Computed values

Formula & Case & Functional & Remark & Result \\
\hline
initially bare monoclinic HfO2(-111), after replacing 0.8 O per nm² by S & reaction O(surface) + H2S(g) → S(surface) + H2O(g), 1.31 nm² cell & RPA@PBEsol//r²SCAN+rVV10 & not checked against measurements & mean reaction energy (from zero up to this coverage) -0.42 eV \\
F adsorbed on clean Cu(111), coverage 6.1 nm⁻² & reaction HF(g) → F(surface) + 1/2 H2(g), lateral cell area of 0.66 nm² & r²SCAN+rVV10 & this method missed its lab check & mean reaction energy (from zero up to this coverage) -0.37 eV \\
S adsorbed on clean Ru(0001), coverage 5.3 nm⁻² & reaction S(g) → S(surface), lateral cell area of 0.76 nm² & RPBE//r²SCAN+rVV10 & r2SCAN+rVV10 missed its lab check & mean reaction energy (from zero up to this coverage) -5.09 eV \\
2.9 HF/nm² adsorbed on fluorinated α-Al$_2$O$_3$(0001) with an initial bridging-F coverage of 15.3 nm⁻² & reaction HF(g) → HF(surface, split or whole), lateral cell area of 1.37 nm² & rev-vdW-DF2//r²SCAN+rVV10 & not checked against measurements; a rebuilt layer, which a real surface needn't reach & mean reaction energy (from zero up to this coverage) -0.56 eV; mean reaction energy (from 1.5 per nm² up to this coverage) -0.62 eV \\